## orthorhombic Eu1 Mg1 Pd1 (Pnma, No. 62)
r²SCAN results
net magnetic moment μ: 2.37 Bohr magnetons per atom

## orthorhombic Cd1 F8 Mn2 Pb1 (Cmmm, No. 65)
r²SCAN+U results
net magnetic moment μ: 0.00 Bohr magnetons per atom

## RbBaMnO4 (Pnma)
r²SCAN+U results
net magnetic moment μ: 0.29 Bohr magnetons per atom

## cubic Ag3 Cr1 Se4 (P-43m, No. 215)
r²SCAN+rVV10 results
net magnetic moment μ: 0.15 Bohr magnetons per atom